DFT results

monoclinic HfO₂ (P2₁/c), tin–copper defect pair (Sn_Hf–Cuᵢ), charge 0, spin 1/2, about C1 symmetry, nucleus: O with 1 Sn at 2.15 Å and 3 Hf at 2.15 to 2.23 Å, 2.15 Å from the atom with the most spin by DD-PBE0 on HSE06 geometries (remark: this charge is never the stable one) → ¹⁷O A_iso -43.1 MHz, anisotropic ¹⁷O hyperfine coupling constant b (A∥ = a + 2b) -8.17 MHz, ¹⁷O nuclear quadrupole coupling e²Qq/h -1.51 MHz, ∫(ρ↑ − ρ↓) dV over the atom's Voronoi cell 0.057 electrons